Calculated properties

Task: estimate the GGA-PBE result for ordered MgSn0.5Si0.5N2 (Pm, monoclinic).
Answer: mixing enthalpy with respect to R3m MgSnN2 and R3m MgSiN2 21.19 meV/atom